First-principles data

Calculations on Sn<sub>2</sub>NiY<sub>8</sub> [C2/m] with r²SCAN yield an ε″ (interband, 0.5 eV) of 54, an ε″ (interband, 0.75 eV) of 43, an ε″ (interband, 1 eV) of 34, an ε″ (interband, 1.25 eV) of 26, an ε″ (interband, 1.5 eV) of 21 and an ε″ (interband, 2 eV) of 15.

With r²SCAN, we obtain for Ga<sub>3</sub>AgY [I4mm] an Ag–Ga nearest-neighbor distance of 2.48 Å and an Y–Ga nearest-neighbor distance of 3.08 Å.